Computed values

According to DFT (r2SCAN), Ag2Zn3Al7 (P2/m) has a real part of the relative permittivity at 633 nm of -39 and an ε2 at 633 nm of 33.
At the r²SCAN shifted to the HSE06 gap level, Li4BeF6 (Cc) shows a refractive index in the long-wavelength limit of 1.34, a high-frequency dielectric constant of 1.79, a refractive index at a wavelength of 589 nm of 1.34, an optical birefringence (λ → ∞) of 0.002, a birefringence (λ = 589 nm) of 0.002 and an Abbe number (νd) of 130.